Simulation summary

[LAK ΔSCF on r2SCAN geometries] TaN(001)/a-Al2O3/TaN(001) stack with 4.8 extra O atoms per nm², Ta atom (bonded to 1 O at 2.02 Å and 5 N at 2.14 to 2.34 Å; bonded to the added O; 4.3 Å into the electrode from the electrode's other outer plane) at interstitial O (3.3 Å into the electrode from the electrode's outer plane) in a stack (remark: atoms' shifts narrowly missed their lab check; one small model of the interface; the stack has a lower, rebuilt form; includes a wider rearrangement of the stack): Fermi-referenced Ta 4f binding energy of the solid minus the vacuum-referenced value for TaF5 gas = -11.71 eV, Ta 4f core-electron binding energy (CEBE) minus its mean inside the electrode without the defect = -0.07 eV